Computed values

## RuAl(110) slab with Al/Ru termination and a NH₂ adsorbate layer, in-plane cell area 1.01 nm²
RPBE//rev-vdW-DF2 results
remark: not checked against measurements
integral formation energy per adsorbate at 1.0 nm⁻², NH₃(g)/H₂(g) references: -0.15 eV
integral formation energy per adsorbate at 3.9 nm⁻², NH₃(g)/H₂(g) references: -0.02 eV
integral formation energy per adsorbate at 5.9 nm⁻², NH₃(g)/H₂(g) references: 0.02 eV
integral formation energy per adsorbate at 7.9 nm⁻², NH₃(g)/H₂(g) references: 0.08 eV
integral formation energy per adsorbate at 9.9 nm⁻², NH₃(g)/H₂(g) references: 0.19 eV
integral formation energy per adsorbate at 11.8 nm⁻², NH₃(g)/H₂(g) references: 0.27 eV

## adlayer of C₂H₅ on the Al-terminated (110) surface of D0₂₃-type ZrAl₃, in-plane cell area 1.47 nm²
r²SCAN+rVV10//rev-vdW-DF2 results
remark: not checked against measurements; the surface itself rearranges
integral formation energy per adsorbate at 8.2 nm⁻², CH₄(g)/H₂(g) references: 1.55 eV

## atomic C adlayer on Ir(100), in-plane cell area 1.19 nm²
RPBE//rev-vdW-DF2 results
remark: the surface itself rearranges; lies above a mixture of thinner and denser layers in rev-vdW-DF2; may be far too high, as forms that rebuild the surface were set aside
integral formation energy per adsorbate at 13.4 nm⁻², CH₄(g)/H₂(g) references: 2.14 eV

## adlayer of iPr-amd on Al-terminated Ni2Al3(10-11), 1.93 nm² cell, iPr-amd: N,N'-diisopropylacetamidinate
rev-vdW-DF2 results
remark: not checked against measurements; a forced packing, past saturation
ΔEf per adsorbate at θ = 2.6 nm⁻² (ref. CH₄(g), NH₃(g), H₂(g)): 5.88 eV

## NH₂ adlayer on the Al/Cu-terminated (001) surface of η2-CuAl (axis setting b < c < a), in-plane cell area 1.23 nm²
r²SCAN+rVV10//rev-vdW-DF2 results
remark: not checked against measurements
integral formation energy per adsorbate at 0.8 nm⁻², NH₃(g)/H₂(g) references: -1.25 eV